{"compound": "W(C2H5)F3 adsorbate on W(110)", "method": "optB88-vdW//rev-vdW-DF2", "remark": "the same calculation in rev-vdW-DF2 missed its lab check", "ΔE_f [W(s), CH4(g), HF(g), H2(g) reference] [eV]": -2.49}
{"compound": "bare Cu(111) surface", "system": "reaction Hf(NMe2)4 → C8H23HfN4* + H* (by C-H scission; Hf(NMe2)4 = tetrakis(dimethylamido)hafnium) at a full inhibitor layer of pyridine (bound by pyridine → C5H4N* + ½ H2; 4.7 per nm²), less one molecule per cell,, in-plane cell area 1.48 nm², pressure of the gas 10 Pa", "method": "transition-state theory on optB88-vdW//r2SCAN+rVV10", "remark": "not checked against measurements; a product has no bond to the surface, and might desorb; assumes that the H is carried off; from a constrained structure, not a true saddle; with estimated vibrations", "log10(net TOF / s⁻¹) at 150 °C, without competing reactions": -10.0, "log10(net TOF / s⁻¹) at 250 °C, without competing reactions": -9.2, "log10(net TOF / s⁻¹) at 350 °C, without competing reactions": -8.6}